First-principles data

## spinel Y2CdSe4, at 300 K
r²SCAN+rVV10 results
median mean free path Λ of thermal energy carriers: 99 nm
thermal-conductivity-weighted median phonon group velocity: 2.0 km/s
thermal-conductivity-weighted median phonon lifetime: 51 ps

## ZnIrAsO6 (space group P-31c, No. 163), at 300 K
r2SCAN results
median mean free path Λ of thermal energy carriers: 35 nm
thermal-conductivity-weighted median phonon group velocity: 2.9 km/s
thermal-conductivity-weighted median phonon lifetime: 11 ps